Compound; Symmetry; expt.; Functional; Result
TiSn2O4; P42/mbc; -; HSE; atomic volume 15.4 Å³ per atom
β-CrPO4; -; ordered moment 2.5 μB (β, CrVO4 type, for Cr, neutron diffraction); r2SCAN+U; "maximum local moment m_max 2.41 μ_B; μ_0M_s 0.00 T; ferromagnetic stabilization energy relative to the lowest competing magnetic order -7 meV per magnetic atom"